Within r2SCAN+rVV10, the reaction Si-C + NH3 → Si-NH2 + H-C of one molecule with one Si-C bond in hydrogenated amorphous SiCN with 39 atomic percent hydrogen (simulated as Si$_{36}$N$_{22}$C$_{28}$H$_{54}$) (scission of a representative 1.85 Å bond, with 1 N and 3 C around the attacked silicon and 1 H and 3 Si around the leaving carbon, whose other bonds lie 104°, 111° and 116° from it) (remark: the glass is a bond-switching model) is found to have a ZPE(pre-reaction complex) − ZPE(free molecule) − ZPE(empty glass) of 0.03 eV and a transition-state ΔZPE with respect to the free molecule and the bare glass of 0.02 eV.
Within rev-vdW-DF2, Ru_Ir in IrSi(011) (Si-terminated, site depth 0.6 Å) (b < a < c setting) (remark: this method missed its lab check on pure metals) is found to have a substitution energy of Ru for Ir relative to bulk Ru and bulk Ir of 0.55 eV and an energy change on moving the impurity to this site from an equivalent site 3.5 Å below the surface of 0.20 eV.